a Si dangling bond (backed by three C) with added Cl near the interface of SiO2 on the polar faces of 4H-SiC (model 3) (0.7 Å into the 4H-SiC from interface 1, the Si face, (0001), of 4H-SiC against SiO2) was studied in HSE06 (remark: one site in one model; its depth differs with its charge), where its total spin magnetization in charge state 0 equals 0.00 μB, its minimum bond length at the Cl atom (Cl–Si bond), charge state 0 equals 2.063 angstrom and its partial charge of the chlorine atom from intrinsic atomic orbitals, charge state 0 equals -0.27 e.